{"formula": "bulk Al₀.₇₅Y₀.₂₅N in the B4 (wurtzite) phase", "case": "ordered alloy with zigzag chains of the rarer cation, stress-free", "xc": "r2SCAN+rVV10", "remark": "not checked against measurements", "spontaneous polarization normal to (0001) (counted from the layered hexagonal structure) [μC/cm²]": 114.9}